First-principles data

crystal & system & theory & remark & rate coefficient for ionization by electron impact (Maxwell–Boltzmann distribution, k_BT_e = 2 eV) [m³/s] & rate coefficient for ionization by electron impact (Maxwell–Boltzmann distribution, k_BT_e = 3 eV) [m³/s] & rate coefficient for ionization by electron impact (Maxwell–Boltzmann distribution, k_BT_e = 5 eV) [m³/s] & rate coefficient for ionization by electron impact (Maxwell–Boltzmann distribution, k_BT_e = 10 eV) [m³/s] \\
\hline
gaseous VCl & name: vanadium monochloride & binary-encounter-Bethe (BEB) theory on G0W0 levels//ωB97X-D3(BJ) & not checked against measurements & 6.4e-16 & 3.8e-15 & 1.9e-14 & 7.6e-14 \\
gaseous InOBr & name: bromooxoindium & binary-encounter-Bethe (BEB) theory on G0W0 levels//ωB97X-D3(BJ) & not checked against measurements & 3.2e-16 & 2.5e-15 & 1.5e-14 & 7.5e-14 \\
gaseous WF3(OH) & name: trifluoro(hydroxo)tungsten & binary-encounter-Bethe (BEB) theory on G0W0 levels//ωB97X-D3(BJ) & not checked against measurements & 2.5e-16 & 1.7e-15 & 1.1e-14 & 5.8e-14 \\
gaseous SiCl2(PH3) & name: dichloro(phosphine)silicon & binary-encounter-Bethe (BEB) theory on G0W0 levels//ωB97X-D3(BJ) & not checked against measurements & 6.5e-16 & 4.7e-15 & 2.7e-14 & 1.3e-13 \\